Simulation summary

palladium sulfite (P21/m) by r²SCAN+rVV10 shifted to the HSE06 gap => refractive index at 589 nm at 29° to the c axis 1.97, n (λ = 589 nm, E at 23° to a) 2.29, real part of the refractive index for E ∥ b at 589 nm 2.36
Ag2Zn7 (Cmcm) by r²SCAN => ρλ along the worst axis 14.4 ×10⁻¹⁶ Ω m²
LaMgSi (C2/m) by r²SCAN => ε1 at 633 nm 3.7, ε2 at 633 nm 20
AgAl2Ga2Mg2 (C2/m) by r²SCAN => abs(CQ) for Al 4.71 MHz, position of the highest-frequency peak in the aluminum NQR spectrum 1.41 MHz
Ce2CrIrO2P2 (P-4m2) by r²SCAN => number of electrons in occupied 5d states per Ir atom 8.0, occupied Ir 5d band centre relative to EF -3.84 eV, number of electrons in occupied 3p states per P atom 3.6, occupied P 3p band centre relative to EF -4.39 eV, number of electrons in occupied 2p states per O atom 4.6, occupied O 2p band centre relative to EF -4.82 eV
AcK2NpS4 (P2/m) by r²SCAN+rVV10 => electron effective mass m* 0.75 m_e
Ba3GaZn3 (C2/m) by r²SCAN => mean atomic volume 32 Å^3/atom
Ca3In3RuSn2 (P-62m) by r²SCAN => density of states at the Fermi level with spin-orbit coupling 0.65 per eV per atom
La2Rh2Sr (C2/m) by r²SCAN => enthalpy of formation -0.6 eV/atom
F8SiZn2 (C2/m) by r²SCAN shifted to the HSE06 gap => long-wavelength limit of the optical refractive index n∞ 1.46, electronic dielectric constant 2.13, refractive index n (λ = 589 nm) 1.47, zero-frequency electronic birefringence Δn(0) 0.013, optical birefringence at 589 nm 0.014, Abbe number 110
Ag2Al6Ca3In (R-3m) by r²SCAN => B0 66 GPa
BaCaMg2Pd (P4/mmm) by r²SCAN => interband part of Im ε(ω) at a photon energy of 0.5 eV 35, interband part of Im ε(ω) at a photon energy of 0.75 eV 24, interband part of Im ε(ω) at a photon energy of 1 eV 18, interband part of Im ε(ω) at a photon energy of 1.25 eV 13, interband part of Im ε(ω) at a photon energy of 1.5 eV 12, interband part of Im ε(ω) at a photon energy of 2 eV 12
Fe3Nb2Pt (P63/mmc) by r²SCAN => size of the spin moment per iron atom with spin-orbit interaction included 2.73 Bohr magnetons
Mo3Nb2V3 (Immm) by r²SCAN => N(EF) 0.88 per eV per atom
BaCu3S3 (Pm-3n) by r²SCAN => B0 78 GPa
In2Ir3Zr2 (R-3m) by r²SCAN => average interband ε₂ between 800 and 2500 nm 24
Hf2Pt2Zr (P4/mbm) by r²SCAN => abs(CQ) for Zr 39.4 MHz, position of the highest-frequency peak in the zirconium NQR spectrum 11.8 MHz
NiTcF6 (R-3) by r²SCAN+U => Vzz at the Ni nucleus -0.195 ×10²¹ V/m², η of the EFG at Ni 0.00, abs(CQ) for Ni 0.765 MHz, position of the highest-frequency peak in the nickel NQR spectrum 0.382 MHz, Vzz at the Tc nucleus -0.69 ×10²¹ V/m², η of the EFG at Tc 0.00
IrNiRu (Imm2) by r²SCAN => average Bader charge of Ni 0.15 e, average Bader charge of Ru 0.19 e, average Bader charge of Ir -0.34 e
Hf3NTi (Pm-3m) by r²SCAN => interband part of Im ε(ω) at a photon energy of 3 eV 13, interband part of Im ε(ω) at a photon energy of 5 eV 9.2
PbSb2O6-type manganese antimonate by r²SCAN+U => average Bader charge of Mn 1.63 e, average Bader charge of Sb 3.05 e, average Bader charge of O -1.29 e
VOF3 (Pm) by r²SCAN+rVV10 shifted to the HSE06 gap => long-wavelength limit of the optical refractive index n∞ 1.85, electronic dielectric constant 3.43, refractive index n (λ = 589 nm) 1.89, zero-frequency electronic birefringence Δn(0) 0.174, optical birefringence at 589 nm 0.183, Abbe number 28
ZrGa2 (Imma) by r²SCAN => ρλ along the worst axis 44.3 ×10⁻¹⁶ Ω m²
Al2CaCu2 (I4/mmm) by r²SCAN => ⟨V_Bader⟩(Ca) 13.8 Å³, ⟨V_Bader⟩(Cu) 25.1 Å³, ⟨V_Bader⟩(Al) 12.2 Å³
La4N2Se3 (C2/m) by HSE06 => calculated energy gap 1.9 eV
BaC2O6Rb2 (R-3m) by r²SCAN+SOC => r²SCAN bandgap including SOC 4.15 eV
Bi6MgO20P4 (P-1) by r²SCAN => number of electrons in occupied 6s states per Bi atom 1.8, mean energy of the filled bismuth 6s states measured from the valence band edge -7.86 eV, number of electrons in occupied 6p states per Bi atom 1.3, mean energy of the filled bismuth 6p states measured from the valence band edge -3.65 eV, number of electrons in occupied 3p states per P atom 1.0, mean energy of the filled phosphorus 3p states measured from the valence band edge -5.09 eV
GeLa2Rh (P21/m) by r²SCAN => ε1 at 633 nm 2.9, ε2 at 633 nm 17
AsCl6KTl2 (R-3) by r²SCAN+rVV10 => Vzz at the As nucleus -0.197 ×10²¹ V/m², η of the EFG at As 0.00, abs(CQ) for As 1.48 MHz, position of the highest-frequency peak in the arsenic NQR spectrum 0.740 MHz, Vzz at the Cl nucleus 12.0 ×10²¹ V/m², η of the EFG at Cl 0.15
LaSc2Ru (P4/mmm) by r²SCAN => interband part of Im ε(ω) at a photon energy of 3 eV 12, interband part of Im ε(ω) at a photon energy of 5 eV 6.8
SrYGa (Pnma) by r²SCAN => average Bader charge of Sr 1.22 e, average Bader charge of Y 1.36 e, average Bader charge of Ga -2.58 e
O3VY (Imma) by r²SCAN+U => me*[100] 2.4 m_e, effective electron mass in the b direction 5.8 m_e, me* along c 8.2 m_e